Simulation summary

Ga vacancy near the interface of SiO2 on polar GaN, d = 0.6 Å from interface 1 into GaN, (0001) Ga-face of GaN abutting SiO2, NN: 3 N + 1 O by TASK (remark: one site in one model; one charge is only metastable; includes a wider rearrangement of the stack; the carrier is trapped on other atoms nearby; the same calculation in HSE06 missed its lab check) -> (+2/+1) charge transition level above the VBM of GaN -0.11 eV
interstitial H near the interface of Si3N4 on the polar faces of GaN, 5.0 Å into the amorphous Si3N4 from interface 1, the Ga face, (0001), of GaN against Si3N4, bonded to 1 N at charge +1, bonded to 1 Si at charge -1 by TASK (remark: one site in one model; one charge is only metastable; its depth differs with its charge; the same calculation in HSE06 missed its lab check) -> (+1/0) charge transition level above the VBM of GaN 4.21 eV
oxygen vacancy near the interface of (0001)-oriented GaN with Al2SiO5, 0.8 Å into amorphous Al2SiO5 from interface 1, Ga face (0001) of GaN against Al2SiO5, site bonded to 2 Al + 1 Ga by HISS (remark: one site in one model; a lower structure may be missing; the same calculation in HSE06 missed its lab check) -> (+2/+1) charge transition level above the VBM of GaN 2.94 eV
N vacancy with added 2 H near the interface of pseudomorphic Al0.25Ga0.75N on GaN(0001), depth 1.6 Å in the GaN, Ga-polar (0001) face against Al0.25Ga0.75N, interface 1 by TASK (remark: one site in one model; a metastable level in HSE06; the same calculation in HSE06 missed its lab check) -> (+1/0) charge transition level above the VBM of GaN 3.09 eV, (0/-1) charge transition level above the VBM of GaN 2.74 eV
V_O–2H complex near the Al2O3/GaN(0001) interface, GaN(0001)/a-Al2O3, Ga face, interface 1, distance 1.1 Å into a-Al2O3 by TASK (remark: one site in one model; the same calculation in HSE06 missed its lab check) -> (+2/0) charge transition level above the VBM of GaN 1.81 eV
V_Ga near the HfO2/(0001)-oriented GaN interface, 3.5 Å into the GaN from interface 1 (Ga-face (0001) GaN against HfO2), site bonded to 4 N by r²SCAN (remark: one site in one model; one charge is only metastable; the defect moves or rebonds away from this site; includes a wider rearrangement of the stack; not converged with the cell's size; an unsure charge correction; the same calculation in HSE06 missed its lab check) -> (+4/+3) charge transition level above the VBM of GaN -0.23 eV
an N vacancy near the interface of pseudomorphic Al0.5Ga0.5N on GaN(0001), 0.9 Å into the GaN from interface 2, the N face, (000-1), of GaN against Al0.5Ga0.5N, at a site bonded to 1 Al + 3 Ga by r²SCAN (remark: one site in one model; one charge is only metastable; the same calculation in HSE06 missed its lab check) -> (+3/+1) charge transition level above the VBM of GaN -0.02 eV, (+2/+1) charge transition level above the VBM of GaN -0.08 eV, (+1/0) charge transition level above the VBM of GaN 2.54 eV, (0/-1) charge transition level above the VBM of GaN 2.80 eV